First-principles data

## TiPd3Al2 in P4/mmm
r²SCAN results
ρλ along the worst axis: 22.9 ×10⁻¹⁶ Ω m²